Calculated properties

Task: estimate the HISS result for VFe4AlSi2 (R-3m) (-1.5% biaxial strain in the (10-10) plane).
Answer: average volume per atom 10.1 Å3/atom

Q: What does MACE-MPA-0 (machine-learned potential) give for Sc₂HfCu (P4/mmm, no. 123) (+1% uniaxial strain parallel to [001])?
A: The average volume per atom is 20.0 Å3/atom.

Q: What does SevenNet-l3i5 (machine-learned potential) give for TiTaAgAl5 (P4/mmm)?
A: The average volume per atom is 16.2 Å3/atom.

Q: What does PET-OMAD-S (machine-learned potential) give for SrMg₂PtGa (I4mm, no. 107)?
A: The average volume per atom is 22.5 Å3/atom.